DFT results

Q: What does r2SCAN meta-GGA give for the neutral point defect V_W in TiW [No. 221] (cell size N_atoms = 32)?
A: The N(E) within ~0.4 eV of EF is 1.383 states/eV per atom.

Q: What does LDA (VWN) give for a sheet of MoPI [P63mc] (4 layers)?
A: The N(E) within ~0.2 eV of EF is 0.356 states/eV per atom.

Q: What does r2SCAN meta-GGA give for a neutral N vacancy (site 6 of 6) in W3Mo5N8 [Cm] (32-atom cell)?
A: The mean outward relaxation of the nearest neighbours around the defect is 0.021 Å and the displacement d_max of the most displaced host atom is 0.162 Å.

Q: What does DFT (PBE) give for the (001) surface plane of r-TiAl2 (thickness t = 12.1 Å)?
A: The surface energy σ is 1.67 J/m2.

Task: estimate the r2SCAN meta-GGA result for a sheet of BP [P63/mmc] (3 layers).
Answer: IP 5.34 eV

Q: What does HSE06@PBE give for the (010) surface plane of GaAl4As5 [No. 8] (thickness t = 8.0 Å)?
A: The electron affinity (EA) is 3.85 eV.

Q: What does r2SCAN meta-GGA give for TaNb3P3N [No. 6]?
A: The N(E) within ~0.4 eV of EF is 0.218 states/eV per atom and the mixing energy relative to TaNb3N4 and TaNb3P4 in the Pmm2 structure is 180.8 meV/atom.

Q: What does PET-MAD-S 1.6 (machine-learned potential) give for the (11-20) surface plane of SrHfSbBi [No. 160] (thickness t = 6.4 Å)?
A: The surface energy σ is 0.87 J/m2.

Task: estimate the DFT (PBEsol) result for Sb substituting for Te (site 1 of 4) in Cd5SeTe4 [R3m] (8.33% Sb).
Answer: unit-cell edge length a 4.536 Å, c-axis length 55.54 Å, mean dopant-site bond length (CN = 4) 2.741 Å and change in cell volume per atom -0.287 %

Task: estimate the DFT (PBE) result for the (001) surface plane of ramsdellite MnO2 (thickness t = 4.6 Å) (remark: not the ground state).
Answer: IP 6.72 eV

Q: What does DFT (PBE) give for the neutral point defect Li_i in Hf2ZrTiO8 [No. 35] (cell size N_atoms = 24)?
A: The computed largest energy gap near the Fermi level is 2.778 eV and the computed energy separation between the highest filled and lowest empty states is 0.000 eV.

Q: What does PBE+D3(BJ) give for a 2D slab of Sn3S2Se4 [No. 8] (2-layer slab)?
A: The energy of cleavage is 0.36 J/m2.

Task: estimate the DFT (PBE) result for the (010) surface of MnP-type PdSi [Pnma] (8.6 Å film).
Answer: N(E) within ~0.2 eV of EF 0.412 states/eV per atom

Q: What does r2SCAN meta-GGA give for TaWGe2Si2 [Amm2] (remark: doubtful: it includes the strain energy of another functional's geometry)?
A: The formation energy is -0.16 eV/atom.

Q: What does DFT (PBE) give for W3Ru3Al2Si [No. 174]?
A: The N(E) within ~0.4 eV of EF is 0.767 states/eV per atom.

Task: estimate the rev-vdW-DF2 result for BiSb3S6 [No. 8].
Answer: unit-cell edge length a 6.825 Å, lattice parameter b 3.937 Å, c-axis length 18.55 Å, mass per unit volume 5.145 g cm⁻³, ⟨dNN⟩ 2.736 Å and average distance from S to its 3 nearest neighbors 2.765 Å

Task: estimate the PBE0@PBE result for a (11-20) film of BAlN2 (about 9 Å thick (on the ordered crystal's own axes)).
Answer: electron affinity (EA) 1.74 eV

Task: estimate the PET-OMat-S (machine-learned potential) result for Cd3Hg2ZnTe6 [No. 156].
Answer: bulk modulus B0 34 GPa

Task: estimate the SCAN result for a sheet of SnPtS4.
Answer: IP 6.37 eV

Q: What does DFT (PBEsol) give for the (100) surface plane of Sr2MoRuO6 [No. 87] (thickness t = 11.2 Å) (remark: doubtful: it includes the strain energy of another functional's geometry)?
A: The surface energy σ is 1.39 J/m2.

Task: estimate the HSE06 hybrid DFT result for the (110) surface plane of rock-salt RbBr [No. 225] (thickness t = 14.5 Å).
Answer: IP 6.25 eV

Q: What does DFT (PBE) give for a thin film exposing the (11-20) face of LiPt (about 8 Å thick, with gold in place of the outermost lithium)?
A: The vacuum work function is 5.05 eV.

Task: estimate the DFT (PBEsol) result for β-Li3PO4.
Answer: static dielectric constant ε0 5.5

Q: What does DFT (PBEsol) give for TiNiSi2 [No. 31]?
A: The N(E) within ~0.2 eV of EF is 0.346 states/eV per atom.

Task: estimate the SevenNet-l3i5 (machine-learned potential) result for Hf2RuNi [No. 225].
Answer: isotropic shear modulus μ (Hill approximation) 28.91 GPa, Young's modulus (Voigt–Reuss–Hill average) 82.31 GPa, elastic constant C11 218.2 GPa, elastic constant C12 155.2 GPa, elastic constant C13 162.3 GPa and elastic constant C33 212.7 GPa

Q: What does DFT-LDA give for the (110) surface of Heusler Ni2MnSn [Fm-3m] (8.4 Å film)?
A: The magnetic moment per atom is 1.05 μB/atom.

Task: estimate the DFT (PBEsol) result for the (11-20) surface plane of CdHgTe2 [No. 156] (thickness t = 11.5 Å).
Answer: surface energy σ 0.20 J/m2

Task: estimate the r2SCAN meta-GGA result for a thin film exposing the (100) face of AgCuAl (about 8 Å thick, with iridium in place of the outermost silver).
Answer: vacuum work function 4.50 eV

Task: estimate the DFT (PBEsol) result for the (110) surface plane of tetrataenite (NiFe) (thickness t = 3.5 Å).
Answer: computed energy gap 0.00 eV

Task: estimate the vdW-DF-cx result for the (11-20) surface plane of Al2PAs [No. 160] (thickness t = 11.8 Å) (remark: doubtful: it includes the strain energy of another functional's geometry).
Answer: surface energy σ 1.04 J/m2

Q: What does vdW-DF-cx give for the (010) surface plane of LaNiC2 [No. 38] (thickness t = 6.9 Å)?
A: The N(E) within ~0.2 eV of EF is 0.558 states/eV per atom.

Task: estimate the SevenNet-l3i5 (machine-learned potential) result for the (11-20) surface plane of LiIr [No. 187] (thickness t = 7.9 Å).
Answer: surface energy σ 1.95 J/m2